Computed values

Within HISS, Ag5H4F (R-3m) is found to have a theoretical E_gap of 1.11 eV.
Within rSCAN, InPt4Sr (F-43m) is found to have a theoretical E_gap of 0.00 eV.